{"compound": "a-In–Ga–Zn–O with cation ratio In:Ga:Zn = 1:1:2", "system": "In atom (neighbours O at 2.09, 2.11, 2.16, 2.20 and 2.21 Å; nearest metal In at 3.03 Å; 6.34 Å from the defect) at an O vacancy holding one H (charge 0; as H on metal; the missing O was bonded to 2 Ga and 1 Zn; nearest metals In at 1.9 Å, Zn at 2.2 Å, Ga at 2.7 Å, In at 3.0 Å and Ga at 3.1 Å)", "method": "HSE06 on r²SCAN geometries", "remark": "not checked against measurements; a learned potential made the glass; it may ionize in a larger cell; this method's Ga and In couplings were 30 to 70% too small in two measured radicals; the isotropic part lacks core polarization; this form is never the stable one in HSE06", "¹¹⁵In Fermi contact hyperfine coupling [MHz]": 36.7, "principal value of A(¹¹⁵In) with the smallest magnitude [MHz]": 36.3, "¹¹⁵In A-tensor principal value (middle by absolute value) [MHz]": 36.3, "principal ¹¹⁵In hyperfine coupling constant of greatest magnitude [MHz]": 37.5}
{"compound": "amorphous In2O3", "system": "In atom (neighbours O at 2.08, 2.08, 2.21 and 2.37 Å; nearest metal In at 3.06 Å; 2.01 Å from the defect) with the most spin in its sphere at an O vacancy (charge +1; the missing O was bonded to 4 In; nearest metals In at 2.0 Å, In at 2.3 Å, In at 2.4 Å, In at 2.8 Å and In at 4.0 Å)", "method": "HSE06 on r²SCAN geometries", "remark": "not checked against measurements; a learned potential made the glass; it may ionize in a larger cell; this method's Ga and In couplings were 30 to 70% too small in two measured radicals; the isotropic part lacks core polarization; this form is never the stable one in HSE06", "¹¹⁵In Fermi contact hyperfine coupling [MHz]": 3590, "principal value of A(¹¹⁵In) with the smallest magnitude [MHz]": 3515, "¹¹⁵In A-tensor principal value (middle by absolute value) [MHz]": 3521, "principal ¹¹⁵In hyperfine coupling constant of greatest magnitude [MHz]": 3734}
{"compound": "amorphous In-Zn mixed oxide with a molar In-to-Zn ratio of 5:1", "system": "In atom (neighbours O at 2.13, 2.19, 2.20, 2.23 and 2.32 Å; nearest metal In at 3.06 Å; 1.85 Å from the defect) with the most spin in its sphere at an O vacancy (charge +1; the missing O was bonded to 3 In; nearest metals In at 1.9 Å, In at 2.0 Å, In at 2.1 Å, In at 3.5 Å and In at 3.8 Å)", "method": "r²SCAN", "remark": "not checked against measurements; a learned potential made the glass; it may ionize in a larger cell; this method's Ga and In couplings were 30 to 70% too small in two measured radicals; the isotropic part lacks core polarization; this form is never the stable one in HSE06", "¹¹⁵In Fermi contact hyperfine coupling [MHz]": 1308, "principal value of A(¹¹⁵In) with the smallest magnitude [MHz]": 1270, "¹¹⁵In A-tensor principal value (middle by absolute value) [MHz]": 1272, "principal ¹¹⁵In hyperfine coupling constant of greatest magnitude [MHz]": 1383}
{"compound": "a-In–Ga–Zn–O with cation ratio In:Ga:Zn = 2:1:1", "system": "In atom (neighbours O at 2.04, 2.10, 2.11 and 2.18 Å; nearest metal Zn at 2.92 Å; 2.57 Å from the defect) at an O vacancy (charge +1; the missing O was bonded to 3 In and 1 Zn; nearest metals In at 2.1 Å, Zn at 2.2 Å, In at 2.2 Å, In at 2.6 Å and Ga at 3.3 Å)", "method": "HSE06 on r²SCAN geometries", "remark": "not checked against measurements; a learned potential made the glass; it may ionize in a larger cell; this method's Ga and In couplings were 30 to 70% too small in two measured radicals; the isotropic part lacks core polarization; this form is never the stable one in HSE06", "¹¹⁵In Fermi contact hyperfine coupling [MHz]": 261, "principal value of A(¹¹⁵In) with the smallest magnitude [MHz]": 257, "¹¹⁵In A-tensor principal value (middle by absolute value) [MHz]": 258, "principal ¹¹⁵In hyperfine coupling constant of greatest magnitude [MHz]": 266}
{"compound": "amorphous InGaZnO4 generated with a cooling rate of 270 K/ps", "system": "In atom (neighbours O at 2.02, 2.06, 2.09 and 2.10 Å; nearest metal In at 3.08 Å; 2.66 Å from the defect) at an O vacancy (charge +1; the missing O was bonded to 1 In and 2 Zn; nearest metals Zn at 1.9 Å, Zn at 2.0 Å, In at 2.7 Å, Ga at 3.6 Å and Zn at 3.6 Å)", "method": "r²SCAN", "remark": "not checked against measurements; a learned potential made the glass; this method's Ga and In couplings were 30 to 70% too small in two measured radicals; the isotropic part lacks core polarization; this form is never the stable one in HSE06", "¹¹⁵In Fermi contact hyperfine coupling [MHz]": 48.2, "principal value of A(¹¹⁵In) with the smallest magnitude [MHz]": 45.2, "¹¹⁵In A-tensor principal value (middle by absolute value) [MHz]": 46.3, "principal ¹¹⁵In hyperfine coupling constant of greatest magnitude [MHz]": 53.1}
{"compound": "amorphous In-Ga mixed oxide with a molar In-to-Ga ratio of 3:1", "system": "In atom (neighbours O at 2.01, 2.05, 2.10 and 2.18 Å; nearest metal In at 3.25 Å; 2.27 Å from the defect) at an O vacancy (charge +1; the missing O was bonded to 4 In; nearest metals In at 2.2 Å, In at 2.3 Å, In at 2.3 Å, In at 2.4 Å and In at 3.6 Å)", "method": "LAK on r²SCAN geometries", "remark": "not checked against measurements; a learned potential made the glass; it may ionize in a larger cell; the isotropic part lacks core polarization; this form is never the stable one in HSE06", "¹¹⁵In Fermi contact hyperfine coupling [MHz]": 371, "principal value of A(¹¹⁵In) with the smallest magnitude [MHz]": 347, "¹¹⁵In A-tensor principal value (middle by absolute value) [MHz]": 351, "principal ¹¹⁵In hyperfine coupling constant of greatest magnitude [MHz]": 415}
{"compound": "a-In–Ga–Zn–O with cation ratio In:Ga:Zn = 2:1:2", "system": "In atom (neighbours O at 2.14, 2.14, 2.15, 2.16 and 2.18 Å; nearest metal Zn at 2.93 Å; 4.56 Å from the defect) at an O vacancy (charge +1; the missing O was bonded to 2 In and 1 Zn; nearest metals In at 2.0 Å, In at 2.1 Å, Zn at 2.3 Å, Zn at 2.9 Å and Ga at 3.6 Å)", "method": "LAK on r²SCAN geometries", "remark": "not checked against measurements; a learned potential made the glass; it may ionize in a larger cell; the isotropic part lacks core polarization; this form is never the stable one in HSE06", "¹¹⁵In Fermi contact hyperfine coupling [MHz]": 92.0, "principal value of A(¹¹⁵In) with the smallest magnitude [MHz]": 91.0, "¹¹⁵In A-tensor principal value (middle by absolute value) [MHz]": 92.0, "principal ¹¹⁵In hyperfine coupling constant of greatest magnitude [MHz]": 93.0}
{"compound": "amorphous In-Ga mixed oxide with a molar In-to-Ga ratio of 1:1", "system": "In atom (neighbours O at 2.08, 2.16, 2.21, 2.21, 2.26 and 2.32 Å; nearest metal Ga at 3.14 Å; 4.16 Å from the defect) at an O vacancy (charge +1; the missing O was bonded to 2 In and 1 Ga; nearest metals In at 2.1 Å, In at 2.3 Å, Ga at 3.3 Å, In at 3.4 Å and In at 3.6 Å)", "method": "HSE06 on r²SCAN geometries", "remark": "not checked against measurements; a learned potential made the glass; it may ionize in a larger cell; this method's Ga and In couplings were 30 to 70% too small in two measured radicals; the isotropic part lacks core polarization; this form is never the stable one in HSE06", "¹¹⁵In Fermi contact hyperfine coupling [MHz]": 156, "principal value of A(¹¹⁵In) with the smallest magnitude [MHz]": 154, "¹¹⁵In A-tensor principal value (middle by absolute value) [MHz]": 155, "principal ¹¹⁵In hyperfine coupling constant of greatest magnitude [MHz]": 159}
{"compound": "a-In–Ga–Zn–O with cation ratio In:Ga:Zn = 5:1:6", "system": "In atom (neighbours O at 1.98, 2.10, 2.10, 2.28 and 2.56 Å; nearest metal Ga at 3.08 Å; 2.72 Å from the defect) at an O vacancy holding one H (charge 0; as H on metal; the missing O was bonded to 3 In and 1 Ga; nearest metals In at 2.2 Å, Ga at 2.5 Å, In at 2.7 Å, In at 2.9 Å and Zn at 3.4 Å)", "method": "LAK on r²SCAN geometries", "remark": "not checked against measurements; a learned potential made the glass; it may ionize in a larger cell; the isotropic part lacks core polarization; this form is never the stable one in HSE06", "¹¹⁵In Fermi contact hyperfine coupling [MHz]": 70.8, "principal value of A(¹¹⁵In) with the smallest magnitude [MHz]": 69.2, "¹¹⁵In A-tensor principal value (middle by absolute value) [MHz]": 69.9, "principal ¹¹⁵In hyperfine coupling constant of greatest magnitude [MHz]": 73.3}
{"compound": "a-In–Ga–Zn–O with cation ratio In:Ga:Zn = 5:1:3", "system": "In atom (neighbours O at 2.09, 2.10, 2.15, 2.15 and 2.27 Å; nearest metal Zn at 3.09 Å; 5.23 Å from the defect) at an O vacancy (charge +1; the missing O was bonded to 3 In and 1 Zn; nearest metals Zn at 1.8 Å, In at 2.2 Å, In at 2.3 Å, In at 2.5 Å and In at 3.6 Å)", "method": "HSE06 on r²SCAN geometries", "remark": "not checked against measurements; a learned potential made the glass; it may ionize in a larger cell; this method's Ga and In couplings were 30 to 70% too small in two measured radicals; the isotropic part lacks core polarization; this form is never the stable one in HSE06", "¹¹⁵In Fermi contact hyperfine coupling [MHz]": 75.6, "principal value of A(¹¹⁵In) with the smallest magnitude [MHz]": 74.3, "¹¹⁵In A-tensor principal value (middle by absolute value) [MHz]": 74.6, "principal ¹¹⁵In hyperfine coupling constant of greatest magnitude [MHz]": 77.9}
{"compound": "a-In–Ga–Zn–O with cation ratio In:Ga:Zn = 1:3:2", "system": "In atom (neighbours O at 2.08, 2.13 and 2.13 Å; nearest metal Ga at 3.01 Å; 1.65 Å from the defect) with the most spin in its sphere at an O vacancy (charge +1; the missing O was bonded to 2 In, 1 Ga and 1 Zn; nearest metals In at 1.7 Å, Ga at 1.8 Å, Zn at 2.6 Å, In at 2.6 Å and Ga at 3.7 Å)", "method": "r²SCAN", "remark": "not checked against measurements; a learned potential made the glass; this method's Ga and In couplings were 30 to 70% too small in two measured radicals; the isotropic part lacks core polarization; this form is never the stable one in HSE06", "¹¹⁵In Fermi contact hyperfine coupling [MHz]": 2973, "principal value of A(¹¹⁵In) with the smallest magnitude [MHz]": 2879, "¹¹⁵In A-tensor principal value (middle by absolute value) [MHz]": 2886, "principal ¹¹⁵In hyperfine coupling constant of greatest magnitude [MHz]": 3154}
{"compound": "amorphous In-Zn mixed oxide with a molar In-to-Zn ratio of 1:1", "system": "In atom (neighbours O at 2.12, 2.12, 2.13 and 2.24 Å; nearest metal Zn at 3.02 Å; 2.12 Å from the defect) with the most spin in its sphere at an O vacancy (charge +1; the missing O was bonded to 4 In; nearest metals In at 2.1 Å, In at 2.3 Å, In at 2.4 Å, In at 2.4 Å and Zn at 3.3 Å)", "method": "LAK on r²SCAN geometries", "remark": "not checked against measurements; a learned potential made the glass; it may ionize in a larger cell; the isotropic part lacks core polarization; this form is never the stable one in HSE06", "¹¹⁵In Fermi contact hyperfine coupling [MHz]": 1781, "principal value of A(¹¹⁵In) with the smallest magnitude [MHz]": 1736, "¹¹⁵In A-tensor principal value (middle by absolute value) [MHz]": 1741, "principal ¹¹⁵In hyperfine coupling constant of greatest magnitude [MHz]": 1866}
{"compound": "a-In–Ga–Zn–O with cation ratio In:Ga:Zn = 1:2:1", "system": "In atom (neighbours O at 2.08, 2.14, 2.26 and 2.32 Å; H at 2.01 Å; nearest metal Ga at 2.96 Å; 2.01 Å from the defect) at an O vacancy holding one H (charge 0; as H on metal; the missing O was bonded to 1 In, 1 Ga and 1 Zn; nearest metals Ga at 1.8 Å, In at 2.1 Å, Zn at 2.5 Å, Ga at 2.9 Å and Zn at 3.1 Å)", "method": "r²SCAN", "remark": "not checked against measurements; a learned potential made the glass; it may ionize in a larger cell; this method's Ga and In couplings were 30 to 70% too small in two measured radicals; the isotropic part lacks core polarization; this form is never the stable one in HSE06", "¹¹⁵In Fermi contact hyperfine coupling [MHz]": 2118, "principal value of A(¹¹⁵In) with the smallest magnitude [MHz]": 2072, "¹¹⁵In A-tensor principal value (middle by absolute value) [MHz]": 2075, "principal ¹¹⁵In hyperfine coupling constant of greatest magnitude [MHz]": 2208}
{"compound": "amorphous In-Ga oxide (In:Ga = 2:1)", "system": "In atom (neighbours O at 2.02, 2.08, 2.09, 2.11 and 2.20 Å; nearest metal In at 3.08 Å; 5.28 Å from the defect) at an O vacancy (charge +1; the missing O was bonded to 2 In and 2 Ga; nearest metals Ga at 1.8 Å, In at 2.5 Å, Ga at 2.6 Å, In at 2.8 Å and Ga at 3.4 Å)", "method": "HSE06 on r²SCAN geometries", "remark": "not checked against measurements; a learned potential made the glass; it may ionize in a larger cell; this method's Ga and In couplings were 30 to 70% too small in two measured radicals; the isotropic part lacks core polarization; this form is never the stable one in HSE06", "¹¹⁵In Fermi contact hyperfine coupling [MHz]": 123, "principal value of A(¹¹⁵In) with the smallest magnitude [MHz]": 118, "¹¹⁵In A-tensor principal value (middle by absolute value) [MHz]": 118, "principal ¹¹⁵In hyperfine coupling constant of greatest magnitude [MHz]": 132}
{"compound": "amorphous In-Ga oxide (In:Ga = 1:5)", "system": "In atom (neighbours O at 2.06, 2.09, 2.14, 2.19, 2.34 and 2.45 Å; nearest metal Ga at 3.17 Å; 5.13 Å from the defect) at an O vacancy (charge +1; the missing O was bonded to 3 Ga; nearest metals Ga at 1.7 Å, Ga at 1.9 Å, Ga at 2.2 Å, Ga at 3.4 Å and Ga at 3.5 Å)", "method": "LAK on r²SCAN geometries", "remark": "not checked against measurements; a learned potential made the glass; the isotropic part lacks core polarization; this form is never the stable one in HSE06", "¹¹⁵In Fermi contact hyperfine coupling [MHz]": 69.1, "principal value of A(¹¹⁵In) with the smallest magnitude [MHz]": 67.5, "¹¹⁵In A-tensor principal value (middle by absolute value) [MHz]": 67.6, "principal ¹¹⁵In hyperfine coupling constant of greatest magnitude [MHz]": 72.1}
{"compound": "amorphous In-Ga-Zn oxide (In:Ga:Zn = 10:1:1)", "system": "In atom (neighbours O at 2.11, 2.12, 2.13 and 2.15 Å; nearest metal In at 3.32 Å; 2.16 Å from the defect) with the most spin in its sphere at an O vacancy (charge +1; the missing O was bonded to 4 In; nearest metals In at 2.2 Å, In at 2.3 Å, In at 2.4 Å and In at 2.7 Å)", "method": "LAK on r²SCAN geometries", "remark": "not checked against measurements; a learned potential made the glass; it may ionize in a larger cell; the isotropic part lacks core polarization; this form is never the stable one in HSE06", "¹¹⁵In Fermi contact hyperfine coupling [MHz]": 2189, "principal value of A(¹¹⁵In) with the smallest magnitude [MHz]": 2128, "¹¹⁵In A-tensor principal value (middle by absolute value) [MHz]": 2132, "principal ¹¹⁵In hyperfine coupling constant of greatest magnitude [MHz]": 2306}